- monoclinic BiP4TaO10 (space group Pc): PBE ⟨dNN⟩ (Bi site, 2-fold coordination) 2.164 Å
- rhombohedral Y2Sc2Al3N7 (space group R-3m): PET-MAD-S 1.6 (machine-learned potential) formation energy -1.7 eV per atom
- tetragonal GeScGaSe4 (space group I-4m2): PBEsol D_calc 5.423 g/cm³, average distance from each atom to its closest neighbor 2.656 Å, cell parameter a 5.374 Å, c 10.67 Å, ⟨dNN⟩ (Ga site, 6-fold coordination) 2.666 Å
- orthorhombic Ga3Al2P3As2 (space group Imm2): PET-MAD-S 1.6 (machine-learned potential) cell volume per atom 21 Å³ per atom